According to r2SCAN+rVV10, an Al(111)/Hf₃Al₃C₅(0001) junction has an ideal work of separation (W_sep) of 2.33 J/m2, a shortest interatomic distance across the interface of 2.69 Å and a Φ(Al) − Φ(Hf₃Al₃C₅) of 0.916 eV. According to r2SCAN+rVV10, an YH₂(111)/hexagonal GaN(0001)A junction has a shortest interatomic distance across the interface of 1.70 Å and an interfacial dipole shift of -2.57 eV. According to r2SCAN with HSE06 band edges, the Zn–CdSe(0001̄) interface (remark: this method failed a lab check: a barrier's change between two contacts on one III–V crystal; this method failed a lab check: a barrier's change between two nitrides or other such compounds on Si or Ge) has an n-type barrier height of 0.0487 eV and a p-type barrier height of 1.37 eV. According to r2SCAN+rVV10 with HSE06 band edges, R-3c Al2O3(01-12) on F-43m BAs(110) has a valence band offset ΔEv (positive if lower in BAs) of -4.54 eV and a conduction band offset ΔEc (positive if lower in BAs) of 1.90 eV.